Computed values

| compound | space group | system | method | remark | E$_{vac}$ − E$_{F}$ [eV] |
|---|---|---|---|---|---|
| orthorhombic zirconium nickel silicide (ZrNiSi$_{2}$) | Cmcm, orthorhombic | (001) surface plane, 13.4 Å thick layer | GGA-PBEsol | - | 4.46 |
| cubic hafnium dodecaboride (001) | Fm-3m, cubic | 3.7 Å thick layer | TM | - | 5.97 |
| cubic intermetallic WMo$_{3}$ (110) | Fm-3m, cubic | 4.4 Å thick layer | r²SCAN | - | 4.40 |
| La2Ni3Si2 | - | (001) film, about 12 Å thick (on the ordered crystal's own axes), with Pt for the outermost Ni | optB88-vdW | - | 4.44 |
| trigonal ZrHf$_{2}$C$_{2}$N (11-20) | P-3m1, trigonal | 9.8 Å thick layer | WC | - | 3.01 |
| tetragonal scandium palladium silicide (Sc$_{2}$PdSi$_{2}$) | P4/mbm, tetragonal | (100) surface plane, 12.6 Å thick layer | TM | - | 3.64 |
| tetragonal intermetallic IrNi (100) | I4$_{1}$/amd, tetragonal | 3.6 Å thick layer | TM | - | 5.32 |
| trigonal Nb$_{2}$ZrCN$_{2}$ (10-10) | P-3m1, trigonal | 8.2 Å thick layer | r²SCAN | - | 4.04 |
| tetragonal hafnium chromium nitride (HfCrN) | P4/nmm, tetragonal | (100) surface plane, 4.6 Å thick layer | HSE | doubtful: this k-mesh is coarse for a metal | 3.81 |
| hexagonal intermetallic Mg$_{2}$CuAl (0001) | P6$_{3}$/mmc, hexagonal | 12.6 Å thick layer | GGA-PBEsol | - | 2.87 |
| In2Te | Cmcm | (100) surface, 8.7 Å film | r²SCAN+SOC | - | 4.20 |
| cubic intermetallic HfCu$_{2}$In (110) | Fm-3m, cubic | 6.7 Å thick layer | LDA | - | 4.78 |
| NiCu3 | - | (001) film, about 13 Å thick ({10-10} on the underlying hexagonal axes), with In for the outermost Cu | HSE | - | 4.21 |
| Ba2ScO4 | I4/mmm | (100) surface, 8.3 Å film | r²SCAN | - | 4.50 |
| rhombohedral tantalum tungsten carbide (Ta$_{3}$WC$_{3}$) | R3m, rhombohedral | (11-20) surface plane, 4.6 Å thick layer | r²SCAN | - | 4.02 |
| rhombohedral scandium bismuth sulfide (Sc$_{2}$BiS) | R-3m, rhombohedral | (11-20) surface plane, 7.6 Å thick layer | r²SCAN | - | 3.79 |
| monoclinic Y$_{5}$CS$_{5}$ (100) | C2/m, monoclinic | 5.7 Å thick layer | HSE | - | 3.19 |
| tetragonal intermetallic BaZn$_{2}$Bi$_{2}$ (100) | I4/mmm, tetragonal | 5.0 Å thick layer | GGA-PBEsol | - | 3.89 |
| rhombohedral silver thallium oxide (AgTlO$_{2}$) | R-3m, rhombohedral | (11-20) surface plane, 12.0 Å thick layer | MS-PBEl | doubtful | 5.03 |
| tetragonal intermetallic Ca$_{5}$RhPd$_{4}$ (110) | P4/mmm, tetragonal | 9.9 Å thick layer | rev-vdW-DF2 | - | 3.31 |
| monoclinic intermetallic CaAg$_{3}$Ga$_{3}$ (010) | P2$_{1}$/m, monoclinic | 8.7 Å thick layer | HSE | - | 3.83 |
| intermetallic TaMn | - | (110)-cut slab, around 13 Å in thickness | GGA-PBEsol | - | 4.73 |
| monoclinic Sc$_{5}$AsTe$_{5}$ (100) | C2/m, monoclinic | 18.1 Å thick layer | LDA | - | 4.20 |
| L21 AlNi$_{2}$Hf (110) | - | 4.3 Å thick layer | TM | - | 4.07 |